Calculated properties

When a Si adatom on Cu(111) is calculated with DFT (PBEsol) (remark: not checked against measurements), the adsorption energy from the free atom (negative if bound) is -4.309 eV.
When a single Cu adatom on the Ru_0.75Zr_0.25 top layer of Ru(0001) is calculated with RPBE (remark: the same calculation in r2SCAN+rVV10 missed its lab check on metal adatoms; the added element's arrangement is assumed), the adsorption energy from the free atom (negative if bound) is -3.119 eV.